Formula, Symmetry, System, Theory, Remark, Result
"the aqueous conversion of [Ce(C2H5O7P2)(H2O)6] (dodecahedral, doublet, ligand bound by 2 phosphoryl O, protonated at alcohol O and phosphoryl O) to [Ce(C2H5O7P2)(H2O)5] (capped trigonal prismatic, doublet, ligand bound by 2 phosphoryl O, protonated at alcohol O and phosphoryl O)", -, "balanced by liquid water; ligand, in any protonation state: 1-hydroxyethane-1,1-diphosphonate", ωB97M-V/SMD//B3LYP-D4 with no outer waters, not checked against measurements, standard free energy change ΔG° at 25 °C 2.8 kJ/mol
BeO, P63mc, "wurtzite structure, in tension along [2-1-10], other stresses relaxed", r²SCAN, -, E_strain at tensile strain ε = 1% 0.8 meV per atom; E_strain at tensile strain ε = 2.5% 5.2 meV per atom; E_strain at tensile strain ε = 5% 19.6 meV per atom; E_strain at tensile strain ε = 7.5% 41.8 meV per atom; E_strain at tensile strain ε = 10% 70.3 meV per atom; E_strain at tensile strain ε = 12.5% 103.7 meV per atom
Sb2Te3, -, "recoil event initiated on the antimony sublattice, tetradymite structure, bonded to 6 Te, 140-atom cell at 0 K, at r2SCAN+rVV10's lattice, kicked along [-0.84 1 -0.16 -0.28], 14° from pointing at a bonded neighbour, on a line that passes 0.8 Å from the Te atom 3.1 Å ahead", r2SCAN molecular dynamics, not checked against measurements; from the kinematics of one head-on collision with a free atom, lowest Xe ion impact energy that can deliver the threshold recoil for any residual damage 10.4 eV; threshold electron energy for any lasting knock-on damage 411 keV
amorphous SiOₓ with x = 1.5 (modelled as Si44O66), -, "reaction Si-O + H2 → Si-H + H-O of one molecule with one Si-O bond, at one 1.63 Å bond picked as typical, with the attacked Si bonded to 3 O and 1 Si, and the leaving O to 2 Si at an angle of 146° to the bond", PBE0-D3(BJ) on r2SCAN+rVV10 geometries, the glass is a bond-switching model, calculated gamma-point energy gap of the simulation cell before exposure to the molecule 4.65 eV; calculated Eg(Γ) of the cell in the reactant complex 4.64 eV; calculated zone-centre energy gap of the cell at the reaction's saddle point 4.52 eV; calculated supercell band gap at Γ in the product state 4.65 eV
InGaZnO4, P2/m, "Li on Zn's site next to N on O's site, with its cations ordered, on the O site with 2 Ga + 2 Zn neighbours at a mean 2.03 Å, net spin 2 μB at charge +2 and 1 μB at charge +1, in a metastable form at charge +1", DD-r2SCAN, one charge is never the lowest (negative U); such values missed their lab check, "photon energy of vertical emission on electron capture at charge +2, if radiative 0.65 eV; vertical excitation energy from the defect level to the CBM, initial charge state +1 3.80 eV; vertical optical emission energy, defect to valence band, charge +1 before capture 0.29 eV; E_opt (vertical), hole photoionization to the valence band from charge +2 3.44 eV"
cyclo[CCCHCHCH](ads) → CCHCHCHC(ads) on Ir(100), -, -, r2SCAN+rVV10//rev-vdW-DF2, the same calculation in rev-vdW-DF2 missed its lab check, activation energy (Ea) relative to the adsorbed reactant state 1.04 eV
4H-SiC, -, "V(C)–Ga(Si) center, 4H polytype, charge 0, spin 1/2, on the hexagonal site of Si and the quasi-cubic site of C, about Cs symmetry, nucleus: Si with 4 C at 1.88 to 1.91 Å, 3.05 Å from the atom with the most spin", DD-PBE0 on HSE06 geometries, -, integrated spin magnetization in the atom's Voronoi volume 0.015 electrons
Zn-S bond oxidation in an aqueous medium with Br2 as the oxidizing agent (ZnS represented by a Zn(OH)(H2O)2-SH cluster), -, "3 further explicit waters, etchant at 1 mol/L, multistep oxidation", PBE0-D3(BJ)/SMD//B3LYP-D4, "this method missed its lab check; in ωB97M-V/SMD it lies below a neighboring minimum, so is no barrier from that side; includes the metal's uptake of water; the metal may hold too few waters", Gibbs free energy of TS2 (Br–Br cleavage with 2 H transfers) relative to the separated reactants at 25 °C -50.3 kJ/mol
H-covered Si(100)-p(2×1) with all dimers doubly occupied (one H per dimer Si), -, "F atom (bonded to Si of the surface) of reacted hexafluorobutadiene (split into C4F5 (on Si) and F (on Si)), coverage 0.85 per nm²", HSE06 ΔSCF on r2SCAN+rVV10 geometries, not checked against measurements; other products may be lower, EB(F 1s) minus EB of F bonded to C in gaseous C4F6 (F–C 1.35 Å) -3.38 eV
"hydroxylated monoclinic HfO2(-111), with 2.3 terminal OH and 2.3 bridging OH per nm²", -, "surface O atom (bonded to H and Hf, and to Mo of the adsorbate; accepting an H bond from O; 0.1 Å above the adsorbate-free surface's top heavy atom) beside intact adsorbed Mo(NtBu)2(NMe2)2, coverage 0.57 per nm²", r2SCAN on r2SCAN+rVV10 geometries, -, "atoms-in-molecules (AIM) charge on O in the ground state -1.27 e; final-state Bader charge of O, including the core-hole charge -0.83 e"
ordered Ga0.125Al0.875N, Cm, "K(i), an ordered alloy", DD-RSH-CAM, this charge state isn't settled, minimum K–N interatomic distance in charge state +1 2.13 angstrom; minimum K–N interatomic distance in charge state -1 2.15 angstrom
layered hexagonal (held flat) AlN with Ca on 16.7% of the cation sites and Zr on 16.7% of the cation sites, -, "clamped to the wurtzite phase's (0001) plane at +1% biaxial strain, one quasi-random Al32Ca8Zr8N48 cell", r²SCAN, not checked against measurements, energy referenced to the wurtzite film 259.1 meV per formula unit
aqueous Si-Br hydrolysis on post-halogen-etch Si (Si(SiH3)3-Br cluster) with H3O⁺ as the acid, -, "1 further explicit water, etchant at 1 mol/L, associative path", r2SCAN-D4/SMD//B3LYP-D4, "this method missed its lab check; no saddle was found, so a constrained structure stands in for it; with so few waters the separated reactants lie too high, so the etchant seems too reactive", "first transition-state free energy referenced to the reactants at infinite separation (silicon–oxygen bond formation, 25 °C) 92.6 kJ/mol; relative free energy of TS2 at 25 °C (Si-Br cleavage, separated reactants taken as zero) 123.9 kJ/mol"
supported In_6 cluster on 1L SnS2 (1T polytype), -, unreacted with the surface, HSE06+D3(BJ)//r2SCAN+rVV10, "the same calculation in r2SCAN+rVV10 missed its lab check; a larger cell may hold a lower, longer shape; rests on an intact structure that is metastable against reacting with the surface", ΔE(upright or heaped − flat-lying) 0.68 eV
α-Ga2O3 (R-3c) with Ce at 3.12% of the Ga positions and a dopant density of 1.3 × 10²¹ /cm³, -, "periodic array of neutral dopants, at the undoped r2SCAN lattice, no spin-orbit coupling", TASK on r2SCAN geometries, "not checked against measurements; dopant states pin the Fermi level, so the carrier count is an estimate", "energy shift of the top of the valence band on doping, with the cores of the host atoms lined up -0.033 eV; spectral weight retained by the valence band edge 80 %; Ce character at the top of the valence band 1.4 %; exchange splitting of the valence band maximum (minority minus majority spin) 0.002 eV; doping-induced conduction band edge shift (aligned at the host cores) 0.120 eV; CBM spectral weight 91 %"
"reconstructed, unterminated β-Si3N4(0001) slab", -, "one impact of a neutral 50 eV Ar atom, incident along the normal, on a line that passes 1.78 Å from N 0.8 Å below the top and 0.46 Å from Si 1.9 Å below the top, slab at 0 K", r2SCAN molecular dynamics, "not checked against measurements; one trajectory, not a mean", final translational energy E_f of scattered Ar 2.82 eV; fraction of incident energy retained by the reflected Ar 5.6 %; Ar reflection angle (from the surface normal) 15 °; angle between the incident and final velocities of the scattered Ar 165 °
"wet-chemical oxidation of the Si-H bond of edge SiH-H on an H-capped Si₁₀ cluster approximating a Si(100) surface, by H2O2 with added NH3, in water", -, "3 further explicit waters, etchant at 1 mol/L, its parts already together, multistep oxidation", ωB97M-V/SMD//B3LYP-D4, "this method missed its lab check; probably too high, as this functional overestimates saddles with a long O-O bond", gas-phase electronic contribution to ΔG‡ at 25 °C 54.4 kJ/mol; continuum solvation term of the activation Gibbs energy ΔG‡ at 25 °C -6.7 kJ/mol; ΔZPE term of the free-energy barrier ΔG‡ at 25 °C 3.1 kJ/mol; thermal correction to ΔH‡ at 25 °C (ZPE not included) 0.7 kJ/mol; -TΔS term in the Gibbs free energy barrier at 25 °C 57.4 kJ/mol
thermal ALD of Pt on Pt(111) using Pt(acac)2 and Al(CH3)3, -, "doses: 10 Pa for 2 s then 100 Pa for 10 s, with 5 s purges, acac: acetylacetonate", a mean-field microkinetic model on r2SCAN+rVV10//rev-vdW-DF2 (worse than guessing on published processes), "this model missed its lab check; the model has no sink for the precursor's carbon, so any that stays limits growth; saturation is unsure, as dense layers rebuild the surface; the cycles deposit an excess of the co-reactant's metal, with solid C favoured; the co-reactant alone keeps depositing its own metal", net growth per cycle (GPC) of Pt at 300 °C 0.00 atoms/nm²; net growth per cycle (GPC) of Pt at 400 °C 0.073 atoms/nm²
"a single Pd adatom on bare α-quartz SiO2(0001), closed by siloxane bridges", -, -, r2SCAN+rVV10, -, "shortest distance to an O atom at the transition state of the lowest-barrier hop 2.55 angstrom; transition-state height above the clean surface's topmost atom, for the lowest-barrier hop 1.77 angstrom; Bader charge at the saddle point of the lowest-barrier hop 0.03 e; absolute value of the Hirshfeld-projected spin moment on the adatom, easiest-hop TS 0.00 μB"
a regular Si-Si bond with added H near the interface of SiO2 on relaxed Si0.25Ge0.75(001), -, 0.7 Å into the Si0.25Ge0.75 from interface 2, r²SCAN, one site in one model; shallow levels aren't counted; the passivant doesn't stay bonded at the defect; the defect moves or rebonds away from this site; its rebonding leaves an atom further out short of a bond, thermodynamically stable charge state for EF at the Si0.25Ge0.75 valence band maximum 1 e; stable charge q at the Si0.25Ge0.75 conduction-band edge Fermi level position -1 e
wurtzite GaN, P63mc, "Sn on Ga's site next to a vacancy of N, in its lowest form at each charge", HSE06, it may have changed its form; not checked against measurements, ε(+2/+1) − E_VBM at -2% biaxial (001) strain 2.312 eV
Ni2Al3, P-3m1, "Fe diffusion by exchange with a vacancy, on Ni's site, paired with a vacancy of Ni", r²SCAN, not checked against measurements, binding energy of the solute–vacancy pair (positive values mean binding) 0.13 eV
non-crystalline In–Ga–Zn oxide with [In]:[Ga]:[Zn] = 2:3:1, -, "In atom (bonded to 5 O and 1 H; to 5 O without the defect; 1.96 Å from the defect) at interstitial H (charge -1; as H on metal; nearest metals In at 1.9 Å, In at 2.0 Å, Ga at 2.7 Å, In at 3.1 Å and Zn at 3.2 Å)", r²SCAN, "not checked against measurements; a learned potential made the glass; usually not the lowest form at this charge; includes a lasting rearrangement of the glass; without the cell's charged background, about 0.2 eV higher per unit of positive charge; with the core hole its sign may differ", In 1s XPS binding energy shift (initial-state approximation) referenced to the mean of all In sites in the defect-free film 0.03 eV; change in the atom's initial-state In 1s binding energy on introducing the defect 0.07 eV
beta-Ga2O3, -, "S(O), threefold (two octahedral Ga neighbors) O site, charge +2, S relaxed off the site, no free-carrier scattering, 1e20 defects/cm³", r2SCAN + T-matrix and Boltzmann transport, this method missed its lab check on dopants that give free carriers; the defect's scattering is probably a little low, mode-averaged phonon-defect scattering rate at 1.5 THz with only the interatomic force constants (IFCs) perturbed 4.4 ns⁻¹; mode-averaged phonon-defect scattering rate at 2 THz with only the interatomic force constants (IFCs) perturbed 18 ns⁻¹; mode-averaged phonon-defect scattering rate at 3 THz with only the interatomic force constants (IFCs) perturbed 93 ns⁻¹; mode-averaged phonon-defect scattering rate at 4 THz with only the interatomic force constants (IFCs) perturbed 110 ns⁻¹; mode-averaged phonon-defect scattering rate at 6 THz with only the interatomic force constants (IFCs) perturbed 130 ns⁻¹